[HSE06] Zn3SnS2Se2 (space group Cmmm, orthorhombic): lowest Γ-point phonon frequency excluding acoustic modes (imaginary reported as negative) = -114.5 1/cm